1. Rb2CuAuC4 (rubidium copper gold carbide) (space group Pmmm, #47), 0.5 GPa: GW (G0W0 from HSE06) theoretical smallest direct gap 3.681 eV
2. Sn4Ge2SeTe5 (space group P3m1, #156): B1WC theoretical smallest direct gap 0.687 eV
3. ScOBr (space group P4/nmm, #129): HSE06 theoretical smallest direct gap 5.123 eV
4. BaCaIn2Al2Te8 (space group P422): rev-vdW-DF2 theoretical smallest direct gap 0.954 eV